First-principles data

Ta4AuAlC2 (space group P-6m2)
functional: DFT-r2SCAN
plasma energy ħω_p: 3.85 eV
rms electron group velocity at E_F: 5.01 ×10⁵ m/s
product of resistivity and mean free path: 17.6 ×10⁻¹⁶ Ω m²
minimum plasma frequency: 2.24 eV
ω_p,max: 4.44 eV
product of bulk resistivity and mean free path (ρ_0λ) along the optimal axis: 13.1 ×10⁻¹⁶ Ω m²

Ti4Co5Ga (space group P4/mmm)
functional: DFT-r2SCAN
absorption cross section per particle volume (C_abs/V) for a small sphere immersed in water, 400 to 700 nm: 8.0 μm²/μm³
absorption cross section per particle volume (C_abs/V) for a small sphere immersed in water, 700 to 1350 nm: 5.1 μm²/μm³

Ca2ScNbO6 (space group C2/m)
functional: DFT-r2SCAN
V_zz(Ca): -2.82 ×10²¹ V/m²
asymmetry parameter of the electric field gradient at Ca: 0.50
unsigned quadrupole coupling constant (QCC) of Ca: 2.79 MHz
highest NQR transition frequency for Ca: 0.582 MHz
V_zz(Sc): -1.30 ×10²¹ V/m²
asymmetry parameter of the electric field gradient at Sc: 0.50

Sr2MgBiSb (space group Cmc2_1)
functional: r²SCAN shifted to the HSE06 gap with spin–orbit coupling
a-axis refractive index at 589 nm: 3.68
index of refraction for b-polarized light (589 nm): 4.01
refractive index n in the crystallographic c direction at λ = 589 nm: 3.95

MnGa (space group I4/mmm)
functional: DFT-r2SCAN
Mn 3d PDOS at E_F (states/eV/Mn atom): 0.62
Ga 4s PDOS at E_F (states/eV/Ga atom): 0.060
Ga 4p PDOS at E_F (states/eV/Ga atom): 0.43

Ta2Rh3Ir3 (space group Pmmm)
functional: DFT-r2SCAN
remark: metallic, and in good metals electrons carry most of the heat
Pugh ratio (K/G): 1.62
compressional wave velocity: 5.72 km s⁻¹
speed of sound (transverse waves): 3.33 km s⁻¹
average acoustic velocity: 3.69 km s⁻¹
T_Debye: 450 K
κ_L,min: 1.2 W/mK

C13H15NO6 (space group P2_1)
functional: r²SCAN+rVV10
E_hull: 263 meV atom⁻¹
cohesive energy E_c: 4.82 eV per atom
density: 1.60 g/cm³

La4AsNSe2 (space group P2/m)
functional: r²SCAN+rVV10
bulk modulus K: 82 GPa

CuFeI2Br2 (space group P1)
functional: r²SCAN+U+rVV10
electron effective mass at 8° from the a axis: 5.5 m0
electron effective mass at 12° from the normal to the ac plane: 16 m0
electron effective mass m_e* at 17° from the (001) normal: 30 m0

Ta2GaB (space group P6_3/mmc)
functional: DFT-r2SCAN
plasma energy ħω_p: 4.06 eV
rms electron group velocity at E_F: 6.61 ×10⁵ m/s
product of resistivity and mean free path: 20.9 ×10⁻¹⁶ Ω m²
minimum plasma frequency: 3.82 eV
ω_p,max: 4.49 eV
product of bulk resistivity and mean free path (ρ_0λ) along the optimal axis: 16.8 ×10⁻¹⁶ Ω m²

Cs3NaPu2Cl9 (space group P-3m1)
functional: r²SCAN+rVV10
total magnetic moment per atom: 0.00 μ_B/atom

SrTaO2N (space group Pmn2_1)
functional: DFT-r2SCAN
V_zz(Ta): 11.9 ×10²¹ V/m²
asymmetry parameter of the electric field gradient at Ta: 0.90
unsigned quadrupole coupling constant (QCC) of Ta: 914 MHz
highest NQR transition frequency for Ta: 179 MHz
V_zz(N): -3.00 ×10²¹ V/m²
asymmetry parameter of the electric field gradient at N: 0.37

LuAuAl (space group P-62m)
functional: DFT-r2SCAN
spectral width of the hyperbolic regime: 0.00 eV
average interband ε₂ between 800 and 2500 nm: 26

NbVGaC (space group P6_3mc)
functional: DFT-r2SCAN
average net Bader charge per Nb atom: 1.21 e
average net Bader charge per V atom: 1.25 e
average net Bader charge per Ga atom: -0.64 e
average net Bader charge per C atom: -1.82 e

KNaSnBr6 (space group P-31c)
functional: r²SCAN+rVV10
average volume of potassium atoms by Bader partitioning: 22.1 Å³
average volume of sodium atoms by Bader partitioning: 9.5 Å³
average volume of tin atoms by Bader partitioning: 14.6 Å³
average volume of bromine atoms by Bader partitioning: 41.9 Å³

Ba2MgAu4Sb3 (space group P-4m2)
functional: r²SCAN+rVV10
perceptual lightness L*: 77
CIELAB a*: -1
b* value: 2
C* (CIELAB color): 3